Calculated properties

compound	symmetry	case	method	remark	result
ZrTiTa$_{2}$N$_{4}$	Pmm2	Hf-for-Ti substitution (Hf$_{\mathrm{Ti}}$), on 1 of 4 sublattice sites	DFT-HSE06	-	substitution energy -0.07 eV
TaO$_{2}$ (110)	I4$_{1}$/a	6.8 Å thin film	SevenNet-0 (machine-learned potential)	-	surface energy γ 0.95 J m⁻²
TiRh$_{4}$Zn$_{2}$Al	P4/mmm	Ta-for-Ti substitution (Ta$_{\mathrm{Ti}}$), on 1 of 4 sublattice sites	DFT-r2SCAN	-	substitution energy 0.55 eV
In$_{5}$Sn$_{6}$ (110)	C2/m	5.4 Å thin film	DFT (LDA)	-	work function φ 4.48 eV
SnHfNb2S8	P2/m	neutral S vacancy (next to 1 Nb and 2 Sn), 24-atom cell, from the pure elements	r2SCAN+D3(BJ)-ATM	-	formation energy 1.43 eV
Bi4As2S3	P-3m1	neutral As-on-Bi antisite (3-fold site), 36-atom cell, from the pure elements	HSE06+D3(BJ)	doubtful: it includes the strain energy of another functional's geometry	formation energy 0.84 eV
SrBa$_{2}$NSb	P4/mmm	-	DFT-r2SCAN	-	elastic tensor component C$_{44}$ 34.90 GPa; ν (Hill average) 0.206; polycrystalline longitudinal elastic wave velocity v$_{l}$ 4.051 km/s; S-wave velocity of the polycrystalline material 2.465 km/s; Debye characteristic temperature from elastic data 256.1 K
NaZnSO$_{4}$F	C2/c	neutral S monovacancy (V$_{\mathrm{S}}$), calculated in a cell of 32 atoms	DFT (LDA)	-	net spin magnetic moment per cell 6 μB; max. atomic spin moment m$_{s}$ 1.528 μB
Pt7Ge	Fm-3m	neutral Ge vacancy, 32-atom cell	DFT-PBEsol	-	density of states N(E) averaged over approximately E$_{F}$ ± 0.4 eV 1.013 states/eV per atom
Cu6Zn5Al	C2/m	Pd substituting for Cu (next to 1 Al and 7 Zn), 1 in 18	DFT-HSE06	-	density of states N(E) averaged over approximately E$_{F}$ ± 0.4 eV 0.194 states/eV per atom
Cd6S4SeTe	P1	Al substituting for Cd (next to 2 S, 1 Se and 1 Te), 1 in 12	DFT-PBEsol	-	substitution energy 0.17 eV
Hf$_{5}$Si$_{3}$	P6$_{3}$/mcm	Be-for-Si substitution (Be$_{\mathrm{Si}}$), on 1 of 12 sublattice sites	optPBE-vdW	-	substitution energy 1.59 eV
GaBNP	-	Ge-for-Ga substitution (Ge$_{\mathrm{Ga}}$) in a sheet, on 1 of 8 sublattice sites	DFT-HSE06	doubtful	work function φ 3.23 eV
cinnabar-phase CdTe	-	Ni-for-Cd substitution (Ni$_{\mathrm{Cd}}$), on 1 of 12 sublattice sites	r2SCAN+rVV10	doubtful: it includes the strain energy of another functional's geometry	substitution energy 1.44 eV
Sc$_{3}$GeTe$_{2}$	Fddd	-	DFT-r2SCAN	-	density of states N(E) averaged over approximately E$_{F}$ ± 0.4 eV 0.422 states/eV per atom
YAg$_{2}$Al (110)	Fm$\bar{3}$m	4.8 Å thin film	DFT-PBEsol	-	surface energy γ 1.16 J m⁻²
HfZr$_{3}$Se$_{8}$	R$\bar{3}$m	-	rev-vdW-DF2	-	enthalpy of formation -1.35 eV atom⁻¹
Ag2CdSnTe2SSe	P1	-	mBJ	-	effective mass of electrons 0.14 m_e
Sn$_{2}$GeSi$_{2}$	P$\bar{1}$	In-for-Ge substitution (In$_{\mathrm{Ge}}$), on 1 of 6 sublattice sites	DFT-HSE06	-	calculated energy of the lowest unoccupied state relative to the highest occupied state 0.000 eV
MgAg$_{12}$Sn$_{3}$	P4/mmm	neutral Ag monovacancy (V$_{\mathrm{Ag}}$) (site 4 of 5), 32-atom cell, μ$_{i}$ = μ$_{i}$(pure element)	BLYP	doubtful: it includes the strain energy of another functional's geometry	formation energy 0.00 eV
NaGeSbO5	C2/c	Sn substituting for Ge, 1 in 6	DFT-PBEsol	-	substitution energy 1.16 eV
InGa$_{3}$AsSb$_{3}$	Cm	neutral Ga monovacancy (V$_{\mathrm{Ga}}$) (next to 3 As, 1 Ga, 1 In and 1 Sb), calculated in a cell of 32 atoms	DFT-r2SCAN	-	mean outward NN displacement Δr around the defect 0.121 Å; maximum displacement of a host atom from its unrelaxed position 0.411 Å
Ta$_{6}$Zn$_{7}$ (10$\bar{1}$1)	R$\bar{3}$m	12.8 Å thin film	N12	doubtful: it includes the strain energy of another functional's geometry	surface energy γ 2.63 J m⁻²
ScV$_{2}$B$_{6}$ (10$\bar{1}$0)	P6/mmm	18.1 Å thin film	r2SCAN+D3(BJ)-ATM	-	density of states N(E) averaged over approximately E$_{F}$ ± 0.2 eV 0.269 states/eV per atom